{"formula": "Ta in place of one Si atom 3.1 Å below the Ni-terminated δ-Ni2Si(100) surface", "case": "axes b < a < c", "xc": "rev-vdW-DF2", "vertical position of Ta above the clean surface's outermost atoms [angstrom]": -2.92, "Ta displacement from the ideal lattice site [angstrom]": 0.15, "Ta–Ni NN distance [angstrom]": 2.40, "Bader charge on Ta [e]": 1.15, "largest atomic displacement in the host lattice [angstrom]": 0.22}
{"formula": "Ir/TaN/Ir trilayer of fcc Ir(111) and Ta-terminated rock-salt TaN(111), 11 atomic planes thick", "case": "stacking sequence from the bottom, 4:3:4 surface-cell match, coherency strain at most 0.7%, relative azimuthal rotation of close-packed rows between neighbours 30° then 30°, twin relationship between the leads", "xc": "r2SCAN", "remark": "an idealized interface", "interlayer gap between the TaN and the upper Ir [angstrom]": 2.22, "closest N-Ir approach between the TaN and the upper Ir [angstrom]": 3.57, "closest Ta-Ir approach between the TaN and the upper Ir [angstrom]": 2.47}
{"formula": "gas-phase reaction Al(CH3CH(CH2)CH3)2(CH3) → Al(CH3CH(CH2)CH3)(CH3CHCH2)(CH3) + CH3", "xc": "a collision-limit estimate on PBE0-D3(BJ) with Lindemann falloff", "remark": "not checked against measurements", "lg(k_upper / s⁻¹) at 300 °C, 100 Pa of N₂": -8.7}
{"formula": "ordered Hf₀.₅Zr₀.₅O₂", "sg": "Cmmm", "case": "S_O center, site 4j, neighbors 2 × Hf + 1 × Zr, mean distance 2.10 Å", "xc": "G0W0 from r2SCAN + r2SCAN relaxation energies", "remark": "an unsure finite-size correction; the host's gap may be too narrow; not converged with the cell's size; not checked against measurements", "transition level (+6/+4) above Ev [eV]": 1.88}
{"formula": "cyclic adsorbate cyclo[C(CHCH)CHCHCHCHCH] on a Mo(110) slab", "xc": "optB88-vdW//rev-vdW-DF2", "remark": "the same calculation in rev-vdW-DF2 missed its lab check", "formation energy relative to CH₄(g) and H₂(g) [eV]": 5.48}
{"formula": "Ce-substituted Pca2₁ Hf₀.₅Zr₀.₅O₂, 12.5% of cation sites", "case": "fully relaxed Hf₁₄Zr₁₄Ce₄O₆₄ supercell, one special quasi-random structure", "xc": "LDA", "direction-averaged clamped-strain static permittivity": 25.6, "εa at fixed strain (static, long axis)": 22.2, "ε22(0), electronic plus ionic, at fixed strain": 27.1, "low-frequency dielectric constant along [001], the polar axis, at constant strain": 27.4}
{"formula": "Cl on O's site in amorphous InGaZnO4 of low density (4.75 g/cm³)", "case": "at an O site originally bonded to Ga at 1.88 Å, In at 2.10 Å, In at 2.22 Å, Zn at 2.48 Å", "xc": "HSE06 (relaxed in HSE06)", "remark": "a learned potential made the glass; not checked against measurements; one site in one model; may include the glass's own relaxation; includes a lasting rearrangement of the glass", "transition level (+1/-1) below Ec [eV]": 0.05}
{"formula": "the gas-phase dissociation Sn(CH2tBu)Cl3⁻ → Sn(CH2tBu)Cl2⁻ + Cl", "xc": "ωB97M-V//ωB97X-D3(BJ)", "remark": "not checked against measurements", "fragmentation energy at 0 K [eV]": 2.40}